| compound | symmetry | system | method | remark | formation energy [eV] |
|---|---|---|---|---|---|
| MgSr2S3 | P-3m1 | Li(i) (q = 0), 24-site supercell, all Δμ = 0 relative to the elemental phases | vdW-DF2 | doubtful: it includes the strain energy of another functional's geometry | 1.85 |
| SnGe3S2Se2 | R3m | Sn(Ge) (q = 0) (site 3 of 3), 32-site supercell, all Δμ = 0 relative to the elemental phases | DFT-LDA | doubtful: it includes the strain energy of another functional's geometry | -0.23 |
| CaH4SeO6 | C2/c | Va(H) (q = 0) (site 1 of 2), 24-site supercell, all Δμ = 0 relative to the elemental phases | GGA-PBEsol | - | 3.44 |
| In3Pt12Mn | P4/mmm | Va(In) (q = 0) (site 1 of 2), 32-site supercell, all Δμ = 0 relative to the elemental phases | GGA-PBEsol | - | 2.93 |
| Zn9Pt2Y3 | C2/m | Va(Y) (q = 0) (next to 2 Pt and 14 Zn), 28-site supercell, all Δμ = 0 relative to the elemental phases | HSE | doubtful: it includes the strain energy of another functional's geometry | 3.29 |
| RhTi2Si2 | P4/mbm | Si(Rh) (q = 0), 30-site supercell, all Δμ = 0 relative to the elemental phases | SCAN | doubtful: it includes the strain energy of another functional's geometry | 3.11 |
| CuSr2O2ClI | I4mm | Va(O) (q = 0), 35-site supercell, all Δμ = 0 relative to the elemental phases | HSE | doubtful: it includes the strain energy of another functional's geometry | 1.88 |
| Al2HfMg | P4/mmm | Va(Al) (q = 0), 32-site supercell, all Δμ = 0 relative to the elemental phases | r²SCAN | doubtful | 1.98 |
| Ga2Sc5YN8 | Cm | Va(Ga) (q = 0) (5-fold site), 48-site supercell, all Δμ = 0 relative to the elemental phases | GGA-PBEsol | - | 5.03 |
| PdAuO2 | P63/mmc | neutral Pd vacancy, 32-atom cell, from the pure elements | rev-vdW-DF2 | doubtful: it includes the strain energy of another functional's geometry | 0.44 |
| AuTi4C2As | P-6m2 | Va(C) (q = 0), 32-site supercell, all Δμ = 0 relative to the elemental phases | OFR2 | doubtful: it includes the strain energy of another functional's geometry | 2.89 |
| Ga6InAs3Sb4 | Imm2 | Va(As) (q = 0) (site 1 of 3), 28-site supercell, all Δμ = 0 relative to the elemental phases | HSE | - | 3.11 |
| Ga5InAs5Sb | Pm | Cu(i) (q = 0), 24-site supercell, all Δμ = 0 relative to the elemental phases | AM05 | doubtful: it includes the strain energy of another functional's geometry | 1.84 |
| HfNi4Si2 | P42/mnm | neutral Ni vacancy, 28-atom cell, from the pure elements | r²SCAN | - | 1.82 |
| SbP5 | Cm | Va(P) (q = 0) (site 2 of 5), 60-atom supercell, Sb-rich conditions | SevenNet-0 (machine-learned potential) | doubtful: it includes the strain energy of another functional's geometry | 0.90 |
| Sc4Y | I4/mmm | Va(Sc) (q = 0) (next to 12 Sc), 25-atom supercell, Y-rich conditions | GGA-PBEsol | - | 1.88 |